When CdC4N2H4Cl2 (No. 12) is calculated with r2SCAN+rVV10, the bulk modulus is 24 GPa.
We ran r2SCAN+rVV10 on Tl2MnZr2Se6 (thallium manganese zirconium selenide) (No. 12) and found that its distance to the next valence band of its spin is 0.05 eV.